- orthorhombic Re4CoNiSn6 in Immm: optPBE-vdW (remark: doubtful: the cell and its end members may not have kept one structure) energy of mixing from Re2CoSn3 and Re2NiSn3 in the Cmmm structure -6.849 meV/atom